Simulation summary

According to HSE06, a neutral Te vacancy in WSeTe in Pmmn (24-atom cell) has a calculated widest band gap in the vicinity of the Fermi level of 0.860 eV and a calculated gap between the highest occupied and lowest unoccupied levels of 0.860 eV.
According to HSE06, orthorhombic In3AlN4 in Amm2 has a calculated widest band gap in the vicinity of the Fermi level of 1.202 eV and a calculated gap between the highest occupied and lowest unoccupied levels of 1.202 eV.
According to CAM-B3LYP, a neutral interstitial oxygen atom (O(i)) in trigonal ScAl5N6 in P31m (cell size N_atoms = 36) has a calculated widest band gap in the vicinity of the Fermi level of 7.880 eV and a calculated gap between the highest occupied and lowest unoccupied levels of 7.880 eV.
At the r²SCAN+D3(BJ)-ATM level, chlorine substituting for selenium (Cl(Se)) (next to 1 Cd and 3 Mg) in orthorhombic Mg2Cd3SSe4 in Imm2 (site fraction 1/12) shows a calculated widest band gap in the vicinity of the Fermi level of 1.647 eV and a calculated gap between the highest occupied and lowest unoccupied levels of 0.000 eV.
At the HSE06 level, a neutral At vacancy (site 3 of 4) in CdAt3 in C2 (32-atom cell) (remark: doubtful) shows a calculated widest band gap in the vicinity of the Fermi level of 0.977 eV.
At the HSE06 level, gallium substituting for indium (Ga(In)) in tetragonal In4AlAs5 in I-4 (site fraction 1/16) shows a calculated widest band gap in the vicinity of the Fermi level of 0.945 eV and a calculated gap between the highest occupied and lowest unoccupied levels of 0.945 eV.
According to HSE06, lead substituting for antimony (Pb(Sb)) in monoclinic YSbS3 in P2_1/m (site fraction 1/6) has a calculated widest band gap in the vicinity of the Fermi level of 1.422 eV and a calculated gap between the highest occupied and lowest unoccupied levels of 0.000 eV.
According to r2SCAN, selenium substituting for chlorine (Se(Cl)) (1-fold site) in tetragonal K4Ru2OCl10 in I4/mmm (site fraction 1/20) has a calculated widest band gap in the vicinity of the Fermi level of 0.356 eV and a calculated gap between the highest occupied and lowest unoccupied levels of 0.356 eV.
At the evGW0@r²SCAN level, pyrite-type GeN2 in Pa-3 shows a calculated widest band gap in the vicinity of the Fermi level of 4.059 eV and a calculated gap between the highest occupied and lowest unoccupied levels of 4.059 eV.
At the GW (G0W0@r²SCAN) level, As substituting for Sb in InAlPSb in P2221 (12.5% As) (remark: doubtful: differences from other cells or methods may come from unequal k-meshes, smearings or other settings) shows a calculated widest band gap in the vicinity of the Fermi level of 1.014 eV and a calculated gap between the highest occupied and lowest unoccupied levels of 1.014 eV.
According to HSE06, tetragonal Ge2SiN4 in I4_1/amd has a calculated widest band gap in the vicinity of the Fermi level of 3.022 eV and a calculated gap between the highest occupied and lowest unoccupied levels of 3.022 eV.
According to BLYP, monoclinic SrAgO2 in C2/m has a calculated widest band gap in the vicinity of the Fermi level of 0.729 eV and a calculated gap between the highest occupied and lowest unoccupied levels of 0.729 eV.
At the MS0 level, a neutral interstitial oxygen atom (O(i)) in monoclinic Pb6Cd2SeTe7 in Pm (cell size N_atoms = 32) shows a calculated widest band gap in the vicinity of the Fermi level of 0.552 eV and a calculated gap between the highest occupied and lowest unoccupied levels of 0.552 eV.
According to LDA, rhombohedral In6AlP6As in R3m has a calculated widest band gap in the vicinity of the Fermi level of 0.223 eV and a calculated gap between the highest occupied and lowest unoccupied levels of 0.223 eV.
According to HSE06, nickel substituting for silver (Ni(Ag)) (5-fold site) in trigonal Ag2HPO4 in P3_112 (site fraction 1/6) (remark: doubtful: the moment doesn't fit the electron count, so bands are partly filled on this k-mesh) has a calculated widest band gap in the vicinity of the Fermi level of 1.289 eV, a calculated gap between the highest occupied and lowest unoccupied levels of 0.000 eV, a M_tot per cell of 1.5 μ_B and a largest single-site spin moment (m_max) of 1.740 μ_B.
According to LDA, Hg substituting for Cd (next to 2 S and 2 Se) in Cd5ZnS4Se2 in Pmm2 (1 in 20) has a calculated widest band gap in the vicinity of the Fermi level of 0.523 eV and a calculated gap between the highest occupied and lowest unoccupied levels of 0.523 eV.